DFT results

According to DFT-PBEsol, MnCoNi2(100) surface (No. 139) (5.2 Å film) has a work function of 4.8 eV.

At the rev-vdW-DF2 level, substitutional In on the Si site in Ba2Pt5Si (No. 107) (1 in 4) shows a density of states within about 0.4 eV of the Fermi level of 0.404 states/eV per atom.

At the HSE12 level, substitutional P on the As site (site 3 of 3) in In8As7Sb (No. 146) (1 in 14) (remark: doubtful: the k-points may have missed a band edge, or a crossing of bands) shows a computed gap between filled and empty levels of 0.044 eV.

At the PBEsol+D3 level, a free-standing 2D crystal of InAlCl6 (No. 5) (3 layers) shows an ionization potential of 7.7 eV.

According to BEEF-vdW, TiVO4 (No. 26) has a computed band gap of 0.0 eV.

At the hybrid DFT (HSE06) level, Rh6Zn5B(010) surface (No. 71) (8.9 Å film) (remark: doubtful: it includes the strain energy of another functional's geometry) shows a surface energy of 1.8 J/m2.

According to hybrid DFT (HSE06), Sr2MnTeO6 (No. 87) (remark: not the ground state) has a computed band gap of 2.1 eV.

According to hybrid DFT (HSE06), Cd4ZnSe5 (R3m) has a volume of 28 Å³/atom.